Computed values

Calculations on Ti4GeSe10 (space group P-3m1) with r²SCAN+D3(BJ) yield a density of states within about 0.4 eV of the Fermi energy of 0.267 states/eV per atom.
Calculations on MnO6RuSr2 (space group P4/mbm) with r2SCAN (remark: doubtful) yield a density of states within about 0.4 eV of the Fermi energy of 0.207 states/eV per atom and a spin polarization around the Fermi energy of -28.35 %.
With rVV10, we obtain for C6H8N2Te2 (space group P21/c) (at 4.5 GPa) a density of states within about 0.4 eV of the Fermi energy of 0.098 states/eV per atom.
Calculations on Ga6Ta5 (space group Cmmm) (under an applied pressure of 10 GPa) with r2SCAN yield a density of states within about 0.4 eV of the Fermi energy of 0.391 states/eV per atom.
Calculations on Al7Co2Cu2Ni3 (space group Amm2) ((010) in-plane biaxial strain of -2%) with r2SCAN yield a density of states within about 0.4 eV of the Fermi energy of 0.352 states/eV per atom, a strain energy per atom of 11.78 meV per atom and a ⟨σ∥⟩ (tension positive) of -8.261 GPa.
Calculations on Cu2GeHgSe2Te2 (space group Fmm2) with LDA yield a density of states within about 0.4 eV of the Fermi energy of 0.158 states/eV per atom.
With r²SCAN+SOC, we obtain for BiCu4In3 (space group Pmm2) a density of states within about 0.4 eV of the Fermi energy of 0.358 states/eV per atom.
With r2SCAN, we obtain for Si2SnTi5 (space group I4/mcm) a density of states within about 0.4 eV of the Fermi energy of 1.097 states/eV per atom.
With r2SCAN, we obtain for Co2PdPt (space group P4/mmm) (AFM, alternating (100) planes) a density of states within about 0.4 eV of the Fermi energy of 0.747 states/eV per atom and a maximum site-projected spin moment of 2.193 μ_B.
Calculations on BiCr2IrO8 (space group Cmmm) with r2SCAN (remark: doubtful) yield a density of states within about 0.4 eV of the Fermi energy of 0.216 states/eV per atom, a spin polarization around the Fermi energy of 77.85 % and a maximum site-projected spin moment of 2.636 μ_B.
With HSEsol, we obtain for Al4CoNb2 (space group Cm) (nonmagnetic calculation) a density of states within about 0.4 eV of the Fermi energy of 0.389 states/eV per atom.
With PBEsol, we obtain for Au6NbTaZn4 (space group P4/mmm) (under an applied pressure of 5 GPa) a density of states within about 0.4 eV of the Fermi energy of 0.403 states/eV per atom.
With HSE06, we obtain for Al6Co3Ni2Rh (space group I4/mmm) a density of states within about 0.4 eV of the Fermi energy of 0.203 states/eV per atom, a spin polarization around the Fermi energy of 13.35 % and a maximum site-projected spin moment of 1.467 μ_B.
With AM05, we obtain for MoS8Sn2Zr (space group C2/m) (uniaxially strained by -2.4% along [100]) a density of states within about 0.4 eV of the Fermi energy of 0.451 states/eV per atom.
With r2SCAN, we obtain for Ag2B (space group Immm) (under an applied pressure of 4 GPa) a density of states within about 0.4 eV of the Fermi energy of 0.397 states/eV per atom.
With r2SCAN, we obtain for LaSb2 (space group P4/nmm) a density of states within about 0.4 eV of the Fermi energy of 0.696 states/eV per atom.
Calculations on N4Nb3Ta (space group P2_1/m) (under an applied pressure of 12 GPa) with PBEsol yield a density of states within about 0.4 eV of the Fermi energy of 0.384 states/eV per atom.
Calculations on Co2GaMn (space group P4/mmm) (P4/mmm chemical order, 67% hetero-pairs) with PBEsol yield a density of states within about 0.4 eV of the Fermi energy of 0.670 states/eV per atom, a spin polarization around the Fermi energy of 55.66 %, a maximum site-projected spin moment of 2.932 μ_B and an energy relative to the ordered Fm-3m structure of 41.48 meV per atom. When Co2GaMn (L21, Fm-3m) is measured, the ordered moment is 3 μB (for Mn).
Calculations on C6HfMo2Ti4Zr (space group Pm) with HSE06 yield a density of states within about 0.4 eV of the Fermi energy of 0.266 states/eV per atom, a spin polarization around the Fermi energy of -10.76 % and a maximum site-projected spin moment of 0.561 μ_B.
With PBEsol, we obtain for Fe2Mo (space group P63/mmc) (+0.75% biaxial strain in the (11-20) plane) (remark: doubtful) a density of states within about 0.4 eV of the Fermi energy of 1.222 states/eV per atom, a spin polarization around the Fermi energy of 10.01 %, a maximum site-projected spin moment of 1.076 μ_B, a strain energy per atom of 1.856 meV per atom and a ⟨σ∥⟩ (tension positive) of 3.661 GPa.
With N12, we obtain for NpSi2 (space group C2/c) (+1% biaxial strain in the (010) plane) a density of states within about 0.4 eV of the Fermi energy of 1.658 states/eV per atom and a maximum site-projected spin moment of 3.502 μ_B.
Calculations on Pt5Zn3 (space group Pbam) with r2SCAN yield a density of states within about 0.4 eV of the Fermi energy of 0.493 states/eV per atom, a G_VRH of 69.59 GPa, an E_Hill of 188.2 GPa, a Hill-averaged Poisson ratio of 0.352, an isotropic aggregate VP of 4.264 km s⁻¹ and a vt (polycrystal) of 2.038 km s⁻¹.
Calculations on N5RuZr5 (space group C2/m) (uniaxially strained by -1.5% along [100]) with PBEsol yield a density of states within about 0.4 eV of the Fermi energy of 0.533 states/eV per atom and a uniaxial stress (tension positive) of -3.688 GPa.
With HISS, we obtain for Co2Nb2TiW (space group I4mm) ((001) in-plane biaxial strain of +3%) a density of states within about 0.4 eV of the Fermi energy of 0.601 states/eV per atom, a strain energy per atom of 39.01 meV per atom and a ⟨σ∥⟩ (tension positive) of 13.65 GPa.